Relaxed structures from a DFT study of O on As's site at the Ga core of the perfect 60° dislocation in GaAs (F-43m)

They can include metastable forms and reference structures, such as a clean host or a free molecule. Learned potentials proposed many of the starting structures, and made any amorphous part.

The defect in the perfect supercell (As287Ga288O, charge +1), relaxed in r2SCAN:
576
Lattice="20.8284 -19.6372 0 20.8284 19.6372 0 0 0 16.0337" pbc="T T T"
As 11.573 -10.64 -0.001
Ga 13.887 -9.82 -0.002
Ga 20.83 -9.821 -0.002
As 13.887 -7.365 -0.002
As 20.831 -7.365 0
Ga 30.102 -6.566 0.001
Ga 16.201 -6.546 -0.001
Ga 23.144 -6.546 0
As 16.201 -4.091 0
As 23.148 -4.091 0.002
As 30.031 -4.104 0.018
Ga 11.571 -3.273 -0.002
Ga 18.515 -3.271 0.001
Ga 25.46 -3.268 0.003
As 18.512 -0.816 0
As 25.452 -0.816 0.007
As 32.394 -0.763 0.017
Ga 13.884 0.002 -0.001
Ga 20.826 0.002 0.002
Ga 27.759 0.008 0.013
Ga 34.739 -0.01 0.001
As 20.826 2.456 0
As 27.767 2.458 0.007
Ga 23.14 3.274 0.003
Ga 30.082 3.268 0.002
As 23.142 5.728 -0.001
As 30.087 5.721 0.001
Ga 25.456 6.546 0.001
Ga 32.401 6.543 0
Ga 27.773 9.816 -0.002
Ga 32.181 -3.118 0.385
Ga 19.672 -16.364 2.002
As 19.673 -13.91 2.002
As 26.612 -13.91 2.002
Ga 15.046 -13.094 2.002
Ga 21.988 -13.092 2.002
As 15.045 -10.64 2.002
As 21.989 -10.637 2.002
As 28.926 -10.636 2.003
Ga 10.416 -9.82 2.003
Ga 17.359 -9.82 2.002
Ga 24.304 -9.819 2.002
As 10.416 -7.366 2.002
As 17.359 -7.365 2.003
As 24.305 -7.364 2.003
As 31.236 -7.366 2.013
Ga 33.545 -6.564 1.982
Ga 12.73 -6.546 2.003
Ga 19.673 -6.545 2.004
Ga 26.619 -6.549 2.006
As 5.782 -4.093 1.999
As 12.729 -4.091 2.003
As 19.674 -4.09 2.005
As 26.601 -4.093 2.017
Ga 8.098 -3.273 2.001
Ga 15.044 -3.272 2.005
Ga 21.988 -3.272 2.007
Ga 35.884 -3.256 1.981
As 1.145 -0.821 1.996
As 8.098 -0.817 2.001
As 15.042 -0.816 2.003
As 21.984 -0.818 2.008
As 28.913 -0.807 2.024
As 35.871 -0.812 2.013
Ga 3.465 -0.003 1.998
Ga 10.412 0.003 2.001
Ga 17.355 0.003 2.004
Ga 24.295 0.003 2.013
Ga 38.189 0.005 2.004
As 3.467 2.452 2
As 10.413 2.46 2
As 17.355 2.459 2.001
As 24.298 2.456 2.008
As 31.241 2.468 2.016
As 38.185 2.456 2.002
Ga 5.782 3.272 2.001
Ga 12.726 3.28 1.999
Ga 19.67 3.274 2.004
Ga 26.61 3.276 2.013
Ga 33.562 3.269 2.006
As 12.725 5.74 1.996
As 19.67 5.729 1.999
As 26.614 5.728 2.006
As 33.559 5.723 2.003
Ga 8.098 6.545 2.002
Ga 21.985 6.545 2.002
Ga 28.929 6.542 2.006
Ga 15.031 6.578 1.982
As 15.024 9.048 1.962
As 21.986 9 1.998
As 28.93 8.996 2.003
Ga 10.41 9.814 2.004
Ga 17.352 9.821 1.988
Ga 24.301 9.818 2.001
As 17.355 12.275 1.987
As 24.299 12.272 1.997
Ga 19.668 13.095 1.988
Ga 26.615 13.088 2
As 19.621 15.547 1.962
Ga 21.953 16.363 1.981
As 33.573 -4.103 2.066
Ga 28.897 -3.255 2.06
Ga 31.216 0.024 2.06
As 20.828 -17.183 4.006
Ga 23.143 -16.365 4.006
As 16.202 -13.909 4.008
As 23.143 -13.91 4.006
Ga 18.517 -13.09 4.007
Ga 25.457 -13.093 4.007
As 11.574 -10.64 4.007
As 18.517 -10.636 4.007
As 25.457 -10.638 4.008
Ga 13.889 -9.82 4.007
Ga 20.832 -9.818 4.007
Ga 27.77 -9.822 4.009
As 13.888 -7.365 4.007
As 20.832 -7.363 4.008
As 27.768 -7.366 4.013
Ga 9.258 -6.547 4.006
Ga 16.203 -6.545 4.008
Ga 23.147 -6.546 4.01
Ga 30.077 -6.55 4.02
As 9.254 -4.092 4.006
As 16.204 -4.09 4.009
As 23.143 -4.091 4.015
As 30.076 -4.093 4.039
As 37.023 -4.092 3.985
Ga 4.616 -3.274 3.997
Ga 11.569 -3.272 4.007
Ga 18.519 -3.27 4.012
Ga 25.451 -3.269 4.028
As 4.622 -0.82 4.003
As 11.569 -0.817 4.006
As 18.513 -0.815 4.01
As 25.452 -0.816 4.02
As 32.398 -0.808 4.039
As 39.341 -0.819 4.005
Ga 0 0.001 4.004
Ga 6.938 -0.002 4.004
Ga 13.883 0.003 4.006
Ga 20.828 0.001 4.013
Ga 27.759 0.009 4.035
Ga 34.715 0.009 4.02
As 6.939 2.454 4.005
As 13.882 2.46 4.004
As 20.827 2.455 4.009
As 27.768 2.459 4.02
As 34.716 2.458 4.012
Ga 9.254 3.272 4.005
Ga 16.193 3.285 3.999
Ga 23.141 3.273 4.014
Ga 30.08 3.277 4.028
Ga 37.033 3.276 4.009
As 9.255 5.728 4.006
As 16.191 5.746 3.989
As 23.142 5.727 4.008
As 30.087 5.728 4.014
Ga 11.568 6.545 4.005
Ga 18.51 6.548 4
Ga 25.457 6.545 4.012
Ga 32.403 6.543 4.01
As 11.57 9.001 4.005
As 18.51 9.002 3.993
As 25.458 8.999 4.006
Ga 13.883 9.821 3.992
Ga 20.825 9.82 3.997
Ga 27.774 9.813 4.01
As 13.885 12.278 3.985
As 20.825 12.275 3.992
As 27.772 12.269 4.006
Ga 16.201 13.09 3.989
Ga 23.14 13.092 3.998
As 23.123 15.546 3.987
Ga 18.511 16.365 3.992
Ga 32.376 -3.256 4.075
Ga 19.674 -16.362 6.011
As 19.673 -13.909 6.011
As 26.613 -13.911 6.011
Ga 15.046 -13.09 6.013
Ga 21.987 -13.091 6.011
As 15.046 -10.637 6.012
As 21.987 -10.636 6.012
As 28.927 -10.638 6.012
Ga 10.416 -9.822 6.013
Ga 17.361 -9.818 6.012
Ga 24.3 -9.819 6.013
As 10.415 -7.367 6.011
As 17.361 -7.363 6.013
As 24.301 -7.364 6.016
As 31.242 -7.367 6.014
Ga 33.553 -6.55 5.992
Ga 12.73 -6.547 6.011
Ga 19.675 -6.544 6.014
Ga 26.613 -6.547 6.019
As 5.774 -4.092 6.005
As 12.728 -4.091 6.011
As 19.679 -4.089 6.018
As 26.615 -4.092 6.029
As 33.563 -4.096 6.046
Ga 8.092 -3.274 6.008
Ga 15.043 -3.271 6.012
Ga 21.996 -3.271 6.026
Ga 28.92 -3.267 6.046
Ga 35.874 -3.267 5.992
As 1.155 -0.819 6.008
As 8.094 -0.819 6.01
As 15.04 -0.815 6.011
As 21.986 -0.817 6.02
As 28.927 -0.817 6.032
As 35.874 -0.817 6.014
Ga 3.47 0 6.009
Ga 10.41 -0.001 6.01
Ga 17.352 0.008 6.011
Ga 24.299 0.001 6.027
Ga 31.236 0.006 6.046
Ga 38.189 0.004 6.009
As 3.47 2.454 6.01
As 10.41 2.454 6.01
As 17.35 2.466 6.007
As 24.3 2.454 6.02
As 31.245 2.455 6.029
As 38.187 2.456 6.012
Ga 5.784 3.271 6.01
Ga 12.724 3.273 6.01
Ga 19.667 3.275 6.011
Ga 26.613 3.273 6.027
Ga 33.559 3.275 6.019
As 12.726 5.729 6.008
As 19.667 5.729 6.005
As 26.615 5.726 6.018
As 33.56 5.727 6.015
Ga 8.098 6.543 6.011
Ga 15.04 6.546 6.002
Ga 21.982 6.547 6.009
Ga 28.932 6.536 6.025
As 15.042 9.001 5.995
As 21.982 9.002 6.003
As 28.932 8.992 6.016
Ga 10.412 9.814 6.009
Ga 17.357 9.816 5.998
Ga 24.298 9.819 6.008
As 17.36 12.271 5.991
As 24.298 12.274 6.003
Ga 19.674 13.091 5.998
Ga 26.613 13.09 6.007
As 19.671 15.545 5.994
Ga 21.985 16.364 6.001
As 20.829 -17.182 8.014
Ga 23.143 -16.364 8.015
As 16.203 -13.91 8.016
As 23.143 -13.91 8.015
Ga 18.518 -13.09 8.016
Ga 25.457 -13.092 8.016
As 11.573 -10.641 8.017
As 18.518 -10.636 8.017
As 25.458 -10.637 8.016
Ga 13.888 -9.821 8.017
Ga 20.832 -9.817 8.018
Ga 27.771 -9.821 8.016
As 13.887 -7.365 8.016
As 20.833 -7.362 8.019
As 27.774 -7.365 8.02
Ga 30.087 -6.552 8.023
Ga 9.257 -6.547 8.014
Ga 16.202 -6.545 8.017
Ga 23.147 -6.544 8.022
As 9.252 -4.092 8.013
As 16.201 -4.09 8.017
As 23.163 -4.09 8.032
As 30.095 -4.097 8.04
As 37.042 -4.097 7.981
Ga 4.621 -3.274 8.013
Ga 11.568 -3.273 8.014
Ga 18.514 -3.269 8.018
Ga 25.483 -3.272 8.048
As 4.623 -0.82 8.014
As 11.568 -0.817 8.015
As 18.51 -0.813 8.016
As 25.463 -0.819 8.033
As 32.409 -0.825 8.04
As 39.343 -0.819 8.011
Ga 0.001 0.001 8.012
Ga 6.939 -0.001 8.015
Ga 13.882 0.003 8.016
Ga 20.825 0.003 8.021
Ga 27.775 -0.003 8.039
Ga 34.721 0.001 8.023
As 27.775 2.45 8.032
As 6.94 2.454 8.015
As 13.881 2.459 8.015
As 20.825 2.457 8.017
As 34.717 2.453 8.019
Ga 30.094 3.248 8.047
Ga 9.254 3.271 8.015
Ga 16.194 3.28 8.015
Ga 23.138 3.275 8.02
Ga 37.031 3.275 8.016
As 9.255 5.727 8.014
As 16.194 5.737 8.013
As 23.14 5.729 8.015
As 30.092 5.708 8.031
Ga 11.568 6.544 8.013
Ga 18.512 6.544 8.009
Ga 25.454 6.547 8.019
Ga 32.401 6.542 8.021
As 11.571 9 8.012
As 18.514 8.998 8.002
As 25.455 9.001 8.013
Ga 13.886 9.81 8
Ga 20.828 9.818 8.008
Ga 27.771 9.817 8.016
As 13.895 12.262 7.981
As 20.831 12.273 8.002
As 27.77 12.272 8.013
Ga 16.207 13.086 7.993
Ga 23.145 13.092 8.008
As 23.132 15.546 8.012
Ga 18.523 16.366 8
Ga 32.397 -3.27 8.054
Ga 19.672 -16.365 10.018
As 19.673 -13.911 10.02
As 26.614 -13.909 10.02
Ga 15.044 -13.097 10.022
Ga 21.988 -13.091 10.02
As 15.044 -10.642 10.021
As 21.991 -10.636 10.022
As 28.93 -10.636 10.019
Ga 10.415 -9.82 10.02
Ga 17.359 -9.82 10.021
Ga 24.305 -9.817 10.022
Ga 31.242 -9.815 10.013
As 10.415 -7.366 10.019
As 17.359 -7.365 10.021
As 24.308 -7.361 10.024
As 31.25 -7.361 10.023
Ga 33.573 -6.563 9.978
Ga 12.729 -6.546 10.02
Ga 19.673 -6.545 10.022
Ga 26.621 -6.543 10.025
As 5.781 -4.092 10.017
As 12.727 -4.091 10.019
As 19.674 -4.089 10.023
As 33.594 -4.117 10.037
Ga 8.097 -3.273 10.018
Ga 15.041 -3.272 10.02
Ga 21.988 -3.272 10.027
Ga 35.893 -3.282 9.978
As 1.149 -0.82 10.019
As 8.097 -0.818 10.019
As 15.04 -0.816 10.02
As 21.984 -0.817 10.025
As 28.941 -0.827 10.047
As 35.871 -0.826 10.023
Ga 3.467 -0.001 10.019
Ga 10.412 0.002 10.02
Ga 17.353 0.004 10.021
Ga 24.296 0.003 10.029
Ga 38.182 -0.001 10.013
As 3.468 2.454 10.02
As 10.412 2.458 10.02
As 17.352 2.46 10.019
As 24.297 2.456 10.025
As 38.186 2.452 10.019
Ga 5.784 3.272 10.02
Ga 12.725 3.278 10.02
Ga 19.667 3.275 10.02
Ga 26.61 3.275 10.028
Ga 33.557 3.265 10.024
As 12.726 5.736 10.02
As 19.668 5.729 10.016
As 26.613 5.728 10.023
As 33.558 5.719 10.023
Ga 8.099 6.546 10.018
Ga 21.983 6.547 10.018
Ga 28.929 6.542 10.025
Ga 15.037 6.558 10.02
As 15.038 9.019 10.017
As 21.985 9.001 10.014
As 28.929 8.996 10.021
Ga 17.361 9.811 10.007
Ga 24.299 9.819 10.017
As 17.373 12.262 9.989
As 24.298 12.274 10.015
Ga 19.681 13.09 10.006
Ga 26.614 13.09 10.018
As 19.652 15.544 10.017
Ga 21.973 16.363 10.018
As 26.668 -4.09 10.054
Ga 29.003 -3.275 10.076
Ga 31.269 -0.07 10.076
As 31.26 2.404 10.054
As 20.823 -17.187 12.023
Ga 23.14 -16.366 12.025
As 16.201 -13.918 12.026
As 23.143 -13.911 12.025
Ga 18.514 -13.096 12.025
Ga 25.459 -13.09 12.025
As 11.573 -10.64 12.024
As 18.516 -10.641 12.025
As 25.464 -10.635 12.026
Ga 13.887 -9.82 12.024
Ga 20.83 -9.82 12.025
Ga 27.779 -9.817 12.025
As 13.887 -7.366 12.024
As 20.831 -7.364 12.026
As 27.778 -7.363 12.026
Ga 9.258 -6.547 12.023
Ga 16.201 -6.546 12.025
Ga 23.145 -6.546 12.027
Ga 30.085 -6.544 12.03
As 9.255 -4.092 12.023
As 16.2 -4.091 12.025
As 23.15 -4.091 12.029
As 36.998 -4.116 11.994
Ga 4.623 -3.273 12.022
Ga 11.57 -3.273 12.024
Ga 18.514 -3.271 12.026
Ga 25.464 -3.272 12.031
As 4.625 -0.818 12.023
As 11.569 -0.817 12.024
As 18.511 -0.815 12.026
As 25.455 -0.818 12.033
As 39.328 -0.826 12.02
Ga 6.941 0.002 12.023
Ga 13.883 0.002 12.024
Ga 20.825 0.002 12.028
Ga 27.763 0.005 12.032
Ga 34.712 0 12.029
Ga 41.649 -0.003 12.024
As 34.715 2.447 12.026
As 6.942 2.458 12.024
As 13.883 2.459 12.024
As 20.825 2.456 12.025
As 27.77 2.456 12.032
Ga 9.256 3.278 12.024
Ga 16.196 3.279 12.024
Ga 23.138 3.275 12.027
Ga 30.087 3.265 12.03
Ga 37.029 3.264 12.024
As 9.259 5.736 12.024
As 16.196 5.737 12.022
As 23.141 5.729 12.024
As 30.088 5.719 12.028
Ga 18.513 6.547 12.021
Ga 25.455 6.547 12.026
Ga 32.401 6.542 12.025
Ga 11.57 6.555 12.025
As 11.574 9.018 12.02
As 18.514 9.002 12.016
As 25.457 9.001 12.022
Ga 13.879 9.839 12.027
Ga 20.829 9.818 12.018
Ga 27.772 9.817 12.024
As 13.899 12.31 11.994
As 20.828 12.273 12.015
As 27.771 12.271 12.022
Ga 16.223 13.075 11.983
Ga 23.143 13.091 12.02
As 23.134 15.546 12.02
Ga 18.493 16.363 12.027
As 30.213 -4.101 12.1
As 32.452 -0.936 12.1
Ga 32.632 -3.438 12.197
O 33.789 -4.255 13.624
Ga 33.625 -6.243 13.905
Ga 35.608 -3.438 13.905
Ga 19.649 -16.393 14.027
As 19.661 -13.931 14.028
As 26.629 -13.892 14.028
Ga 15.044 -13.095 14.028
Ga 21.978 -13.103 14.028
As 15.044 -10.64 14.028
As 21.984 -10.645 14.028
As 28.967 -10.59 14.027
Ga 10.415 -9.82 14.028
Ga 17.359 -9.82 14.028
Ga 24.299 -9.823 14.028
Ga 31.292 -9.745 14.023
As 10.415 -7.366 14.027
As 17.359 -7.365 14.029
As 24.303 -7.366 14.031
As 31.326 -7.244 14.018
Ga 12.729 -6.546 14.028
Ga 19.673 -6.545 14.029
Ga 26.616 -6.548 14.027
As 5.782 -4.092 14.026
As 12.728 -4.091 14.028
As 19.674 -4.09 14.03
As 26.626 -4.093 14.034
Ga 8.098 -3.273 14.027
Ga 15.042 -3.272 14.029
Ga 21.988 -3.272 14.032
Ga 28.932 -3.256 14.016
As 35.786 -0.936 14.018
As 1.153 -0.818 14.025
As 8.098 -0.818 14.027
As 15.041 -0.816 14.029
As 21.983 -0.818 14.032
As 28.918 -0.812 14.041
Ga 38.133 -0.071 14.023
Ga 3.471 0.004 14.026
Ga 10.413 0.002 14.028
Ga 17.354 0.004 14.03
Ga 24.295 0.003 14.034
Ga 31.227 -0.011 14.016
As 31.247 2.442 14.034
As 38.155 2.403 14.026
As 3.475 2.46 14.027
As 10.413 2.458 14.028
As 17.354 2.46 14.028
As 24.297 2.456 14.032
Ga 5.792 3.285 14.027
Ga 12.726 3.277 14.027
Ga 19.669 3.274 14.029
Ga 26.609 3.276 14.034
Ga 33.559 3.269 14.027
As 12.727 5.735 14.026
As 19.67 5.729 14.025
As 26.613 5.728 14.031
As 33.558 5.722 14.03
Ga 21.984 6.546 14.027
Ga 28.929 6.542 14.03
Ga 8.118 6.577 14.027
Ga 15.038 6.557 14.025
As 15.042 9.019 14.019
As 21.985 9.001 14.023
As 28.93 8.996 14.028
Ga 17.361 9.825 14.018
Ga 24.3 9.818 14.026
As 17.352 12.278 14.014
As 24.3 12.273 14.024
Ga 19.668 13.086 14.018
Ga 26.615 13.09 14.026
As 19.655 15.541 14.018
Ga 21.976 16.366 14.024
As 36.904 -4.1 15.949
As 13.853 12.395 15.949
As 20.82 -17.189 16.03
Ga 23.139 -16.367 16.029
As 16.2 -13.918 16.031
As 23.143 -13.912 16.031
Ga 18.514 -13.097 16.031
Ga 25.459 -13.091 16.03
As 18.516 -10.641 16.032
As 25.463 -10.635 16.031
Ga 27.778 -9.816 16.029
As 27.781 -7.359 16.03
Ga 9.258 -6.547 16.031
As 9.256 -4.092 16.031
Ga 4.624 -3.273 16.029
As 4.626 -0.818 16.03
As 11.57 -0.817 16.032
As 39.321 -0.828 16.026
Ga 6.941 0.002 16.03
Ga 41.646 -0.006 16.025
As 34.713 2.443 16.03
As 6.943 2.459 16.031
As 13.884 2.459 16.031
Ga 9.257 3.28 16.03
Ga 16.196 3.279 16.031
Ga 37.028 3.265 16.029
As 9.26 5.739 16.03
As 16.197 5.738 16.027
Ga 18.514 6.548 16.028
Ga 11.572 6.56 16.025
As 11.572 9.025 16.026
As 18.514 9.003 16.023
As 25.458 9 16.031
Ga 20.829 9.818 16.027
Ga 13.862 9.894 15.981
As 20.827 12.273 16.022
As 27.772 12.271 16.03
Ga 16.197 13.094 16.025
Ga 23.142 13.09 16.026
As 23.134 15.545 16.025
Ga 18.437 16.362 15.981
